DFT results

amorphous Ge34Sb6Te48Se12 | r2SCAN with HSE06's shift (remark: a learned potential made the glass) | n (λ = 1550 nm): 4.410
amorphous Ge44Si23Te20Se13 | r2SCAN with HSE06's shift (remark: a learned potential made the glass) | n (λ = 1550 nm): 4.174
a-Ge₈Se₃₇Te₅₅ | r2SCAN with HSE06's shift (remark: a learned potential made the glass) | n (λ = 1550 nm): 4.071
a-Ge₂₄Sb₄₀Te₃₆ | r2SCAN with HSE06's shift (remark: a learned potential made the glass) | n (λ = 1550 nm): 5.725